Computed values

Formula & Symmetry & Functional & Bulk modulus B [GPa] \\
\hline
V₃Fe₂CuO₁₂ & P-1 & r2SCAN+U & 78 \\
BaNi₂As₂O₈ & R-3 & r2SCAN+U & 70 \\
BiInTi₆ & Amm2 & DFT-PBEsol & 116 \\
CaLiBO₃ & Pbca & DFT-r2SCAN & 92 \\
fluorite-type PtAl2 & Fm-3m & DFT-r2SCAN & 143 \\
NiMg₃O₄ & I4/mmm & r2SCAN+U & 175 \\
MnPbBaS₄ & Fdd2 & r2SCAN+rVV10 & 36 \\
Magnéli phase V5O9 & P-1 & r2SCAN+U & 194 \\